PBE+D3(BJ) predicts that a two-dimensional structure of LaI2 (space group I4/mmm) (2 layers) has a cleavage energy of 0.35 J/m².
PBE+D3(BJ) gives a two-dimensional structure of TiS2 (space group P63/mmc) (3 layers) a cleavage energy of 0.51 J/m².
PET-OMat-S+D3(BJ) (machine-learned potential) gives a two-dimensional structure of AlOF (space group Pmmn) (2 layers) a cleavage energy of 0.38 J/m².
rev-vdW-DF2 gives a two-dimensional structure of W2MoReS8 (space group Pm) (1 layer) a cleavage energy of 0.50 J/m².
DFT (LDA) gives a two-dimensional structure of beta-GaS (space group P63/mmc) (2 layers) a cleavage energy of 0.14 J/m².
PBE+D3(BJ) gives a sheet of Mo2S3Se (space group Pm) (2 layers) a cleavage energy of 0.54 J/m².
PET-OMAD-S+D3(BJ) (machine-learned potential) gives a two-dimensional structure of rhombohedral MoS2 (3 layers) a cleavage energy of 0.92 J/m².
r²SCAN+rVV10 gives a two-dimensional structure of FeNbSe4 (space group Cm) (1 layer) (remark: doubtful: it includes the strain energy of another functional's geometry) a cleavage energy of 0.33 J/m².
rev-vdW-DF2 gives a two-dimensional structure of Ge2Al2S5 (space group P-3m1) (2 layers) a cleavage energy of 0.29 J/m².
PBE+D3(BJ) predicts that a two-dimensional structure of GeP (space group C2/m) (2 layers) has a cleavage energy of 0.53 J/m².
r²SCAN+rVV10 gives a sheet of SnBiSbTe4 (space group R3m) (1 layer) (remark: doubtful: it includes the strain energy of another functional's geometry) a cleavage energy of 0.27 J/m².
PBE+D3(BJ) gives a two-dimensional structure of NbSe2 (space group P63/mmc) (3 layers) a cleavage energy of 0.70 J/m².